DFT results

DFT (PBEsol) gives BaCa8P6 (space group R-3) a mean electron effective mass of 0.73 electron masses. HISS gives YCd2AsO6 (space group R3) a mean electron effective mass of 0.34 electron masses. r²SCAN+D3(BJ) predicts that Sb4O2S2TeSe (space group Cm) has a mean electron effective mass of 0.28 electron masses. DFT-LDA predicts that MgSSeTeZn₂ (space group C2, monoclinic) has a mean electron effective mass of 0.13 electron masses. DFT (r2SCAN) predicts that InMg₂NaS₄ (space group I-42m, tetragonal) has a mean electron effective mass of 0.31 electron masses. PBEsol+D3(BJ) gives Ge₂SSe₃ (space group Cm, monoclinic) a mean electron effective mass of 0.37 electron masses. DFT (PBEsol) gives CsNa₂O₈P₂Sc (space group P-3m1, trigonal) a mean electron effective mass of 0.97 electron masses. DFT (r2SCAN) gives In3Al2GaN6 (space group C2/m) (remark: doubtful) a mean electron effective mass of 0.31 electron masses. PBEsol+D3 predicts that In₂O₆SnZn (space group R3, rhombohedral) has a mean electron effective mass of 0.16 electron masses. DFT-LDA predicts that Mn2GeSe4 (space group I-42m) has a mean electron effective mass of 0.77 electron masses. r²SCAN+D3(BJ) predicts that Cd₄MgS₄Te (space group Imm2, orthorhombic) has a mean electron effective mass of 0.17 electron masses. rVV10 gives Sn2PtSe6 (space group P-31m) a mean electron effective mass of 0.09 electron masses.